| crystal | space group | theory | ρ [g/cm^3] | E_compound − E_competing phases [meV/atom] | density of states at the Fermi energy [per eV per atom] |
|---|---|---|---|---|---|
| ErNiGe | Pnma | DFT-PBE | 9.46 | -47 | 0.56 |